{"formula": "unpassivated In0.5Ga0.5As(110) surface", "case": "etch step *InCl2 + Cl2(g) → *InCl2-Cl + Cl (on 1 As and 1 In), where Cl is shared with In (Cl2 splitting its Cl-Cl bond; once the site has reacted with 2 Cl2), 1.46 nm² cell", "xc": "rev-vdW-DF2//r²SCAN+rVV10", "remark": "not checked against measurements; a surface atom is also pulled from its site; the alloy is an ordered stand-in; the reacting atom has left the lattice", "energy of the product relative to the separated reactants [eV]": -1.82}
{"formula": "bare InP(110)", "case": "etch step *PH2 + *PH → *P + PH3(g) (PH3 forming from PH2 and a neighbouring PH; once the site has reacted with 3 HCl), 1.47 nm² cell", "xc": "RPBE//r²SCAN+rVV10", "remark": "not checked against measurements; the initial surface may have a lower form; the reference surface relaxed to a lower form", "reaction energy to the separated products [eV]": 0.69, "ΔE_rxn before desorption of the products [eV]": 0.16}
{"formula": "hydroxylated rutile SnO2(110), with 4.7 terminal OH and 4.7 bridging OH per nm²", "case": "reaction O-Sn(iPr)(NMe2)2* + H2O → O-Sn(iPr)(NMe2)(OH)* + HNMe2 (co-reactant's ligand exchange; following O-H* + Sn(iPr)(NMe2)3 → O-Sn(iPr)(NMe2)2* + HNMe2; the grafted Sn is bonded to one O of the surface), 1.29 nm² cell", "xc": "rev-vdW-DF2//r²SCAN+rVV10", "remark": "not checked against measurements; charge probably enters the slab's conduction band, so it's sensitive to the k-mesh and method; sensitive to the slab's thickness", "reaction energy for the lowest-energy site found, between separated reactants and separated products [eV]": -0.32}
{"formula": "the reaction CH3CH(CH3)NCH2* → CH3CH(CH3)NCH* + H* on Al-terminated NiAl(100)", "xc": "RPBE//rev-vdW-DF2", "remark": "not checked against measurements", "surface reaction energy ΔE, each adsorbate in its own cell [eV]": -0.26}
{"formula": "cleavage of cyclo[CH(SiCl)CHCHCHCH]* to cyclo[CH(Si)CHCHCHCH]* + Cl* on HfSi(210), Si termination, with axis lengths b < c < a", "xc": "rev-vdW-DF2", "remark": "not checked against measurements", "surface reaction energy ΔE, each adsorbate in its own cell [eV]": 0.13}
{"formula": "reaction H2O* → OH* + H* on Ru(0001) precovered with 0.6 p-cymene per nm²", "case": "1.59 nm² cell, cymene: p-cymene", "xc": "r²SCAN+rVV10//rev-vdW-DF2", "remark": "not checked against measurements", "surface reaction energy ΔE, each adsorbate in its own cell [eV]": -0.54}
{"formula": "cyclo[C(CH2O)CHCHCHCH]* + O* → cyclo[C(CHO)CHCHCHCH]* + OH* on Ir(100)", "xc": "r²SCAN+rVV10//rev-vdW-DF2", "remark": "not checked against measurements", "surface reaction energy ΔE, each adsorbate in its own cell [eV]": -0.12}
{"formula": "surface step MoBr4* + SiI3* → MoBr3* + SiBrI3* on the silicon-terminated (110) face of Mo5Si3", "xc": "rev-vdW-DF2", "remark": "this method puts whole depositions too far uphill", "surface reaction energy ΔE, each adsorbate in its own cell [eV]": -1.77}
{"formula": "fluorosilicate glass (SiOF) with 7% F (modelled as Si36F8O68)", "case": "reaction Si-F + H2S → Si-SH + HF of one molecule with one Si-F bond, at one 1.58 Å bond picked for a low transition state and for a low product, with the attacked Si bonded to 1 F and 3 O, and the leaving F to 1 Si", "xc": "rev-vdW-DF2 on r²SCAN+rVV10 geometries", "remark": "the same calculation in r2SCAN+rVV10 missed its lab check on reaction energies; the glass is a bond-switching model", "energy change on reaction (starting from the free gas and the empty glass, by-product lost to the gas phase, negative if energetically favoured) [eV]": 0.66}
{"formula": "hydrogenated amorphous Si network (H12Si108) in which 10% of the atoms are H", "case": "reaction Si-H + CH3OH → Si-OCH3 + H2 of one molecule with one Si-H bond, lowest found in a search over such bonds", "xc": "PBE0-D3(BJ) on r²SCAN+rVV10 geometries", "remark": "the same calculation in r2SCAN+rVV10 missed its lab check on reaction energies; a learned potential made the glass; some cells of the glass have a lower form", "energy change on reaction (starting from the free gas and the empty glass, by-product lost to the gas phase, negative if energetically favoured) [eV]": -0.70}
{"formula": "reaction RhO(MeCp)* → RhO* + (MeCp)* on Rh(100)", "xc": "rev-vdW-DF2", "remark": "this method puts whole depositions too far uphill; a bond is so stretched that an adsorbate may be little more than its pieces", "surface reaction energy ΔE, each adsorbate in its own cell [eV]": -0.25}
{"formula": "non-crystalline La2Si2O7", "case": "reaction Si-O + H2S → Si-SH + H-O of one molecule with one Si-O bond, lowest found in a search over such bonds", "xc": "rev-vdW-DF2 on r²SCAN+rVV10 geometries", "remark": "the same calculation in r2SCAN+rVV10 missed its lab check on reaction energies; a learned potential made the glass; the search is unsure in glasses with a metal; the attacked bond doesn't fully break", "energy change on reaction, starting from the free gas and the gas-free glass (negative when favoured) [eV]": 0.63}